Calculated properties

formula; space group; case; method; remark; result
Sc2HfB6; P6/mmm; (10-10) surface, 18.8 Å film; WC; doubtful: it includes the strain energy of another functional's geometry; surface energy σ 3.40 J m-2
Ag2FeSnS4; Fmm2; substitutional Al on the Sn site, sublattice concentration 1/4; MACE-MPA-0+D3(BJ) (machine-learned potential); -; substitution energy -1.60 eV
O1-NiO2; P-3m1; substitutional Cu on the Ni site, sublattice concentration 1/9; PBEsol; doubtful; "total spin magnetic moment of the cell 0.000 μ_B; largest local magnetic moment (spin contribution) 0.000 μ_B"
Ca6ZnAl; C2/m; neutral Ca monovacancy (12-fold site), 32-atom supercell, elemental reference states; r2SCAN; -; energy of formation 1.16 eV
MoSi7C8; I-4m2; Bi substituting for Si (site 2 of 2), 1 in 14; PBEsol; doubtful; "near-Fermi-level density of states (DOS, window half-width ≈ 0.4 eV) 0.246 states/eV per atom; near-EF spin polarization 0.77 %; total spin magnetic moment of the cell 0.121 μ_B; largest local magnetic moment (spin contribution) 0.736 μ_B"
IrPtCuAl; F-43m; neutral Ir monovacancy, 32-atom supercell, elemental reference states; BEEF-vdW; -; energy of formation 0.66 eV
Nb5Cr; Cmmm; Zr substituting for Nb (site 2 of 3), 10% Zr; SCAN+rVV10; -; near-Fermi-level density of states (DOS, window half-width ≈ 0.4 eV) 1.246 states/eV per atom
Sc2Bi2Sb2Te9; Cm; sheet, 2 layers; vdW-DF-cx; -; computed minimum vertical band gap 0.950 eV